## Os$_2$USi$_2$ (I4/mmm, no. 139)
r2SCAN results
rms displacement along one axis at 298 K (U): 0.066 Å
rms displacement along one axis at 298 K (Os): 0.056 Å
rms displacement along one axis at 298 K (Si): 0.063 Å

## SnCa (Cmcm, no. 63)
r2SCAN results
rms displacement along one axis at 298 K (Ca): 0.111 Å
rms displacement along one axis at 298 K (Sn): 0.105 Å

## RaNb2O6 (P21/c)
r2SCAN results
rms displacement along one axis at 298 K (Ra): 0.108 Å
rms displacement along one axis at 298 K (Nb): 0.063 Å
rms displacement along one axis at 298 K (O): 0.093 Å

## HfF$_4$ (P4$_2$/m, no. 84)
r2SCAN results
rms displacement along one axis at 298 K (Hf): 0.057 Å
rms displacement along one axis at 298 K (F): 0.092 Å

## AuScSi (P-6m2, no. 187)
r2SCAN results
rms displacement along one axis at 298 K (Sc): 0.079 Å
rms displacement along one axis at 298 K (Au): 0.074 Å
rms displacement along one axis at 298 K (Si): 0.081 Å

## rock-salt PbSe (Fm-3m, no. 225)
r2SCAN+rVV10 results
rms displacement along one axis at 298 K (Pb): 0.127 Å
rms displacement along one axis at 298 K (Se): 0.109 Å

## 4H-SiC (P63mc)
r2SCAN results
rms displacement along one axis at 298 K (Si): 0.049 Å
rms displacement along one axis at 298 K (C): 0.054 Å

## Nb$_2$Cu$_3$O$_8$ (P-1, no. 2)
r2SCAN results
rms displacement along one axis at 298 K (Cu): 0.082 Å
rms displacement along one axis at 298 K (Nb): 0.066 Å
rms displacement along one axis at 298 K (O): 0.085 Å

## Na2Ti3Cl8 (C2/m)
r2SCAN+U results
rms displacement along one axis at 298 K (Na): 0.162 Å
rms displacement along one axis at 298 K (Ti): 0.124 Å
rms displacement along one axis at 298 K (Cl): 0.136 Å

## AlNaGe (P4/nmm, no. 129)
r2SCAN results
rms displacement along one axis at 298 K (Na): 0.142 Å
rms displacement along one axis at 298 K (Al): 0.098 Å
rms displacement along one axis at 298 K (Ge): 0.098 Å

## LiAuF6 (R-3)
r2SCAN results
rms displacement along one axis at 298 K (Li): 0.144 Å
rms displacement along one axis at 298 K (Au): 0.101 Å
rms displacement along one axis at 298 K (F): 0.135 Å

## β-BeLi$_2$SiO$_4$
r2SCAN results
rms displacement along one axis at 298 K (Li): 0.098 Å
rms displacement along one axis at 298 K (Be): 0.072 Å
rms displacement along one axis at 298 K (Si): 0.059 Å
rms displacement along one axis at 298 K (O): 0.072 Å

## AlZn$_2$CuSe$_4$ (I-42m, no. 121)
r2SCAN results
rms displacement along one axis at 298 K (Cu): 0.128 Å
rms displacement along one axis at 298 K (Zn): 0.111 Å
rms displacement along one axis at 298 K (Al): 0.096 Å
rms displacement along one axis at 298 K (Se): 0.094 Å

## NbSb$_3$O$_8$ (Pc, no. 7)
r2SCAN results
rms displacement along one axis at 298 K (Nb): 0.064 Å
rms displacement along one axis at 298 K (Sb): 0.077 Å
rms displacement along one axis at 298 K (O): 0.087 Å

## SiB$_3$ (Imma, no. 74)
r2SCAN results
rms displacement along one axis at 298 K (Si): 0.064 Å
rms displacement along one axis at 298 K (B): 0.061 Å

## Bi$_2$CuZr$_6$ (P-62m, no. 189)
r2SCAN results
rms displacement along one axis at 298 K (Zr): 0.075 Å
rms displacement along one axis at 298 K (Cu): 0.084 Å
rms displacement along one axis at 298 K (Bi): 0.071 Å